PBE run on tetragonal Au2GdSi2 (I4/mmm) finished: largest local moment = 6.93 Bohr magnetons, saturation magnetic polarisation J_s = 0.00 T, magnitude of the spin polarisation of the Fermi-level density of states = 0.0 %, E(lowest non-FM order) − E(FM) = -2 meV per magnetic atom